Formula  System  Functional  Remark  ΔG of reaction (25 °C) [kJ/mol]
aqueous-phase reaction between H3PO4 and Sn(OH)(OSnOH) forming P(O)(OH)2(OSnOH) and Sn(OH)2  pure water as a continuum only, non-dissociated solutes at 1 mol/L  LC-ωPBE-D3(BJ)/SMD//B3LYP-D4  checked against only a few measurements  -48.9